DFT results

With DFT-LDA, we obtain for RbKBrI [P4/mmm] (+0.8% biaxial strain in the (110) plane) a strain energy per atom of 0.677 meV atom⁻¹ and a mean in-plane stress σ∥ (positive = tensile) of 0.337 GPa. Calculations on Fe4Sb5O13 [P-1] with DFT (PBEsol) (remark: not the ground state) yield a lowest zone-center optical phonon frequency (negative if imaginary) of -28.25 cm^-1.